Calculated properties

CHGNet 0.3.0 (machine-learned potential) gives In2GaAlP4 (space group Cm) ((001) in-plane biaxial strain of -1%) a cell volume per atom of 23.0 Å³ per atom.